Simulation summary

- amorphous InGaZnO4 of low density (5.24 g/cm³), O atom (bonded to 2 In and 1 Zn at 1.86 to 2.09 Å), defect-free, quenched sample 4: r²SCAN with semicore states (remark: such values missed their lab check; a learned potential made the glass) C_Q (e²qQ/h) of ¹⁷O -4.96 MHz